DFT results

Crystal	Space group	System	Method	Remark	Surface energy [J/m²]
hexagonal Ge2Nb9S6(11-20) surface	P-62m	-	PBEsol	-	1.1
Mg4Si7O18	Cccm	(111) surface	r2SCAN	-	1.3
cubic Nd2Ge2O7(3 3 1) surface	Fd-3m	-	r2SCAN	may be polar	1.3
trigonal Ir2SrP2(10-11) surface	P3_221	-	r2SCAN	may be polar	1.4
cubic Li12O4ICl3(3 1 0) surface	Im-3m	-	r2SCAN	-	0.5
L12 Cu3Al	Pm-3m	(221) surface	r2SCAN	-	1.7
NiPt	R-3m	(01-12) surface	r2SCAN	-	1.8
orthorhombic Th2BaS4(1 3 0) surface	Cmcm	-	r2SCAN	-	0.6
Li2Mo2O7	P-1	(110) surface	r2SCAN+U+rVV10	perhaps lowered by a distortion	0.5
Ni2CuGe3	P63/mcm	(11-20) surface	r2SCAN	-	1.3
tetragonal SnIn2CrAs4(1 1 1) surface	I-42m	-	r2SCAN+rVV10	-	0.8
hexagonal Sn3Mg2O8(10-12) surface	P6_3mc	-	r2SCAN	may be polar	1.4
tetragonal NbZr2Ge2(1 1 1) surface	P4/mbm	-	r2SCAN	-	2.0
Ba6Ca4V6O25	P-3	(01-11) surface	r2SCAN	-	0.7
Fe3Co2B3	I-42m	(102) surface	r2SCAN	-	2.4
tetragonal Be5Sb2Te4(1 0 3) surface	I-4m2	-	r2SCAN+rVV10	may be polar	0.7